{"formula": "Co2VSi3", "sg": "No. 160", "case": "(11-20)-oriented surface, 7.5 Å thick film", "xc": "DFT-r2SCAN", "mean nearest-neighbor separation [Å]": 2.248, "extent of the slab's atomic coordinates along the surface normal [Å]": 5.640, "closest atom–atom distance [Å]": 2.214}
{"formula": "AlNiPt2Co2", "sg": "No. 99", "case": "(110)-oriented surface, 3.8 Å thick film", "xc": "DFT-r2SCAN", "mean nearest-neighbor separation [Å]": 2.496, "extent of the slab's atomic coordinates along the surface normal [Å]": 2.244, "closest atom–atom distance [Å]": 2.402}
{"formula": "Nb8Ge", "sg": "Fmmm", "case": "(100) surface, 9.2 Å film", "xc": "DFT-r2SCAN", "mean nearest-neighbor separation [Å]": 2.727, "extent of the slab's atomic coordinates along the surface normal [Å]": 6.877, "closest atom–atom distance [Å]": 2.701}
{"formula": "CuAuYSi2", "sg": "No. 119", "case": "(100)-oriented surface, 8.1 Å thick film", "xc": "DFT-r2SCAN", "mean nearest-neighbor separation [Å]": 2.510, "extent of the slab's atomic coordinates along the surface normal [Å]": 6.372, "closest atom–atom distance [Å]": 2.334}
{"formula": "Pb4Se3Te", "sg": "P4/mmm", "case": "(110) surface, 9.3 Å film", "xc": "DFT-HSE06", "mean nearest-neighbor separation [Å]": 3.006, "extent of the slab's atomic coordinates along the surface normal [Å]": 6.425, "closest atom–atom distance [Å]": 2.932}
{"formula": "Zr8C3N2", "sg": "No. 12", "case": "(110)-oriented surface, 16.7 Å thick film", "xc": "DFT-r2SCAN", "mean nearest-neighbor separation [Å]": 2.237, "extent of the slab's atomic coordinates along the surface normal [Å]": 15.29, "closest atom–atom distance [Å]": 2.116}
{"formula": "Pb2Pd", "sg": "No. 140", "case": "(100)-oriented surface, 17.2 Å thick film", "xc": "DFT-r2SCAN", "mean nearest-neighbor separation [Å]": 2.879, "extent of the slab's atomic coordinates along the surface normal [Å]": 16.11, "closest atom–atom distance [Å]": 2.788}
{"formula": "AgScAs2", "case": "(101)-cut slab, film thickness ~11 Å, plane indexed on the ordered lattice, Pd replacing the outermost Ag atoms", "xc": "DFT-PBEsol", "mean nearest-neighbor separation [Å]": 2.616, "thickness between the outermost atoms [Å]": 9.689, "nearest-neighbour distance from a substitution site to the rest of the slab [Å]": 2.416}
{"formula": "HfRhSi", "sg": "Pnma", "case": "(100) surface, 12.9 Å film", "xc": "DFT-r2SCAN", "mean nearest-neighbor separation [Å]": 2.493, "extent of the slab's atomic coordinates along the surface normal [Å]": 12.21, "closest atom–atom distance [Å]": 2.348}
{"formula": "Ga3PdRh2Sc3", "sg": "No. 189", "case": "(10-10)-oriented surface, 12.4 Å thick film", "xc": "DFT-r2SCAN", "mean nearest-neighbor separation [Å]": 2.621, "extent of the slab's atomic coordinates along the surface normal [Å]": 10.77, "closest atom–atom distance [Å]": 2.573}
{"formula": "Zn3Mg2S4Se", "sg": "No. 8", "case": "(010)-oriented surface, 7.8 Å thick film", "xc": "DFT-HSE06", "mean nearest-neighbor separation [Å]": 2.328, "extent of the slab's atomic coordinates along the surface normal [Å]": 6.563, "closest atom–atom distance [Å]": 2.261}
{"formula": "Ga2NiRhLa", "sg": "No. 129", "case": "(100)-oriented surface, 6.4 Å thick film", "xc": "DFT-r2SCAN", "mean nearest-neighbor separation [Å]": 2.519, "extent of the slab's atomic coordinates along the surface normal [Å]": 4.649, "closest atom–atom distance [Å]": 2.320}